Simulation summary

crystal, symmetry, system, method, remark, temperature for complete loss of chemical long-range order from an MLIP cluster expansion (CE) [K]
Ti3Mo2Ga3H, "P63/mcm, #193", pair: Mo Ti, "PET-OMATPES, in a cluster expansion on structures that the potential relaxed and DFT didn't", or higher, 4000
SrMg4Zn, "Cmcm, #63", pair: Mg Zn, "PET-MAD, in a cluster expansion on structures that the potential relaxed and DFT didn't", "or higher, for two elements that lie mostly apart", 4000